Simulation summary

At the mTASK level, Br substituting for Cl in a sheet of ScOCl (1 in 8) shows an ionization energy of 8.56 eV. According to r2SCAN, a monoclinic BrNaO2S(010) slab in #11 (11.0 Å film) has an ionization energy of 6.69 eV. At the HSE06 level, an orthorhombic SeSr3Te2(010) slab in #71 (13.0 Å film) shows an ionization energy of 4.90 eV. According to rVV10, a sheet of InPbClI2 in Cmcm (1 layer) has an ionization energy of 5.56 eV. At the HSE06 level, a monoclinic GeO4Ti(001) slab in #14 (9.8 Å film) shows an ionization energy of 7.91 eV. At the PBEsol level, a rhombohedral Al2As5BGa2(11-20) slab in #160 (3.9 Å film) shows an ionization energy of 5.41 eV. According to HSE06, the Sb_Pt defect in a sheet of MnO8Pt3 (1 in 9) (remark: doubtful: the cell may not be fully relaxed) has an ionization energy of 7.09 eV. At the HSE06 level, a (001) film of Ba2CoN2 (about 13 Å thick (on the ordered crystal's own axes), with O for the outermost N) shows an ionization energy of 1.34 eV. At the revTPSS level, the (11-20) surface of hexagonal LiBC (lithium borocarbide) in #194 (5.5 Å film) shows an ionization energy of 4.10 eV. At the MS1 level, an orthorhombic Al2AsP(100) slab in #31 (9.8 Å film) shows an ionization energy of 5.84 eV. At the HSE06 level, the (100) surface of BaCaCdAsBi in Cmc21 (4.6 Å film) shows an ionization energy of 3.17 eV. According to r2SCAN, the (010) surface of Cs2CaClI3 in Immm (12.1 Å film) has an ionization energy of 5.81 eV. According to PBEsol, the neutral Va_Se defect (site 1 of 5) in a sheet of Ga5InSe5Te (36-atom cell) (remark: doubtful) has an ionization energy of 5.38 eV. According to HSEsol, Pt substituting for Rh in a sheet of RhAlCl6 (1 in 4) has an ionization energy of 7.04 eV. At the LDA level, an orthorhombic AlGaIn3Sb5(100) slab in #44 (9.0 Å film) shows an ionization energy of 4.67 eV. At the PBEsol level, a monoclinic GeSeSnTe(010) slab in #9 (12.6 Å film) shows an ionization energy of 4.69 eV. According to PBEsol, a monoclinic Cd5S2SeTe2(010) slab in #8 (6.5 Å film) has an ionization energy of 5.52 eV. At the rMS-RPBEl level, the (100) surface of In5As2Sb3 in Imm2 (9.0 Å film) shows an ionization energy of 4.62 eV. According to HSE06, a rh-diindium trioxide(0001) slab (4.9 Å film) has an ionization energy of 6.24 eV. When In2O3 (Ia-3) is measured, the ionisation energy is 8.15 eV. According to r2SCAN, the Al_Ge defect in a sheet of GeS (germanium(II) sulfide) (1 in 16) (remark: doubtful) has an ionization energy of 5.01 eV. According to r2SCAN, a (110)-oriented slab of Al2BiSb (about 9 Å thick, with As for the outermost Bi) has an ionization energy of 5.04 eV. At the HSEsol level, the (110) surface of tetragonal GaNbO4 (gallium orthoniobate) in #109 (9.3 Å film) shows an ionization energy of 9.07 eV. At the HISS level, a trigonal CoF6MgSn(11-20) slab in #149 (10.6 Å film) shows an ionization energy of 7.64 eV. According to SCAN+rVV10, a hexagonal LiNaO2(11-20) slab in #194 (8.2 Å film) has an ionization energy of 3.86 eV.